Simulation summary

Compound & Space group & System & Method & Result \\
\hline
RhNiCo2W2 & C2 & - & r²SCAN+SOC & mean density of states in a window of roughly ±0.2 eV centred on EF 0.960 states/eV per atom \\
SnBi2SrO6 & R3 & -2.4% biaxial strain in the (10-10) plane, other dimensions held & DFT (PBEsol) & calculated lowest direct bandgap 2.906 eV \\